First-principles data

La2VTe5 (space group P-1) by r2SCAN+rVV10 → ΔE_f -1.36 eV per atom